DFT results

Sr23Sn4VO32 (Cmmm); r²SCANh; ρ: 4.98 g/cm³; energy above the convex hull of competing phases: 75 meV per atom
GdBN2 (R-3c); r2SCAN; ρ: 7.09 g/cm³; energy above the convex hull of competing phases: -9 meV per atom; crystal binding energy relative to isolated atoms: 6.54 eV per atom; vs measured: density 7.06 g/cm³ (rhombohedral, X-ray density, X-ray diffraction)